Q: What does DFT (LDA) give for a Zn-on-Sn substitution (ZnSn) in tetragonal HfPd<sub>9</sub>Sn<sub>2</sub> [P4/mmm, No. 123] (1-in-4 replacement) (remark: doubtful: it includes the strain energy of another functional's geometry)?
A: The substitution energy is 0.8 eV.

Task: estimate the SG4 result for a Zn-on-As substitution (ZnAs) (9-fold site) in hexagonal CaRh<sub>6</sub>As<sub>4</sub> [P-6m2, No. 187] (1-in-12 replacement) (remark: doubtful: it includes the strain energy of another functional's geometry).
Answer: substitution energy 1.1 eV